Task: estimate the DFT (r2SCAN) result for Ge2Po6Ra3 [R-3c, No. 167].
Answer: computed energy gap 1.07 eV